Calculated properties

Cs2MgICl3 (Immm) by PBEsol => energy of formation -1.84 eV per atom
ScGaY2N4 (Cmmm) by PBEsol => energy of formation -1.31 eV per atom
BaAgBr6 (R-3m) by PET-MAD-S 1.6 (machine-learned potential) => energy of formation -1.10 eV per atom
Ag2ZnSiSe2S2 (Pc) by PET-OMat-S+D3(BJ) (machine-learned potential) => energy of formation -0.43 eV per atom